Calculated properties

AM05 gives LiNa4SbO5 [Cm, no. 8] (remark: doubtful: it includes the strain energy of another functional's geometry) an alloy formation enthalpy from the C2/m parent compounds Li5SbO5 and Na5SbO5 of 30.88 meV per atom.